Calculated properties

formula & system & functional & remark & ΔBE(Hf 4f7/2) vs. the substrate peak [eV] \\
\hline
bare m-HfO$_{2}$(001) surface & surface Hf atom (bonded to 6 O, and to O of the adsorbate; 1.1 Å below the adsorbate-free surface's top heavy atom) beside intact adsorbed acetylacetone (enol), adsorption density 0.95 nm⁻² & HSE06 ΔSCF on r2SCAN+rVV10 geometries & its lab check passed, but had no case like this; the surface is metastable, as it has a lower form; at best metastable, as a reacted form is lower; a bond of the surface opens; less sure for a transition metal in a compound & 0.15 \\